{"compound": "MoGeAs", "space_group": "P4/nmm", "method": "MS0", "density of states within about 0.2 eV of the Fermi level [states/eV per atom]": 0.688}
{"compound": "tetragonal InMgNi", "space_group": "I4mm, no. 107", "method": "r2SCAN meta-GGA", "remark": "doubtful", "resistivity times mean free path, ρλ (along c) [10⁻¹⁶ Ω m²]": 18.57}
{"compound": "cubic CoNi", "space_group": "Pm-3m, no. 221", "method": "r2SCAN meta-GGA", "remark": "without LO-TO splitting", "top optical phonon [cm-1]": 253}
{"compound": "monoclinic AsCl2F", "space_group": "Cm, no. 8", "system": "pressure: 4.5 GPa", "method": "HSE06+D3(BJ)", "lowest optical phonon at the zone centre (negative if imaginary) [cm⁻¹]": 92.58}
{"compound": "cubic HfK2O6Te", "space_group": "Fm-3m, no. 225", "system": "under uniaxial strain of -2.4% in the [001] direction", "method": "r2SCAN meta-GGA", "density [g/cm³]": 6.317, "mean distance to the nearest neighbour [Å]": 2.101, "shortest distance from O to its first shell of neighbours [Å]": 1.889, "longest distance from O to its first shell of neighbours [Å]": 2.089, "mean transverse strain [%]": 0.379}
{"compound": "CaNiCu2", "space_group": "R3m", "method": "HSE06 hybrid DFT", "bulk modulus [GPa]": 62}
{"compound": "hexagonal AsPtSr", "space_group": "P-6m2, no. 187", "method": "rSCAN", "density of states within about 0.2 eV of the Fermi level [states/eV per atom]": 0.462, "mean Fermi velocity [10⁵ m/s]": 6.288}
{"compound": "monoclinic Au4PbSb4Sn", "space_group": "C2/m, no. 12", "method": "PET-OMAD-S (machine-learned potential)", "energy of formation [eV/atom]": -0.03}
{"compound": "Ti3MoAl4", "space_group": "C2", "method": "BEEF-vdW", "volume [Å³/atom]": 16.0}
{"compound": "tetragonal SbTiZr", "space_group": "I4mm, no. 107", "method": "GGA-PBEsol", "volume [Å³/atom]": 19.8}
{"compound": "LaIrGa3", "space_group": "I4mm", "method": "GGA-PBEsol", "volume [Å³/atom]": 19.4}
{"compound": "rhombohedral B6Ta2W", "space_group": "R-3m, no. 166", "method": "r²SCAN+rVV10", "remark": "doubtful: the cell and its end members may not have kept one structure", "energy of mixing from TaB2 and WB2 in the P6/mmm structure [meV/atom]": 4.676}